DFT results

Sr2CuO3 (Immm, #71), +2.4% biaxial strain in the (001) plane by HSE12 (remark: without LO-TO splitting) => maximum zone-center phonon frequency (no LO-TO splitting) 518 1/cm
ZnIn4Sb4S (R3m, #160) by DFT (PBEsol) => minimum optical phonon frequency ω_min at the Γ point (imaginary modes negative) 20.26 1/cm
Sr2As2O2Te3 (C2/m) by GW (G₀W₀@r2SCAN) => computed E_gap 0.90 eV
spinel TiS2, -2.25% biaxial strain in the (110) plane by DFT (PBEsol) (remark: doubtful) => minimum optical phonon frequency ω_min at the Γ point (imaginary modes negative) 89.26 1/cm
SnGe12Si3 (P3m1), +3% biaxial strain in the (0001) plane, other dimensions held by PET-MAD-S 1.6 (machine-learned potential) => minimum optical phonon frequency ω_min at the Γ point (imaginary modes negative) 30.22 1/cm
BaAs2Bi (C2/m, #12) by HSE06 hybrid DFT => computed E_gap 0.50 eV
Fe3PtPd2 (Cmmm, #65) by EAM (force field) => isotropic shear modulus μ (Hill approximation) 56.53 GPa, E_VRH 153.3 GPa, Hill-averaged Poisson ratio 0.355, longitudinal sound velocity vl (polycrystalline) 4.556 km s⁻¹, transverse sound velocity vt of the polycrystalline aggregate 2.158 km s⁻¹, Debye temperature derived from elastic moduli 306.5 K
Nb3V3Ir2 (R32, #155) by DFT-LDA => cell volume per atom 14.8 A^3/atom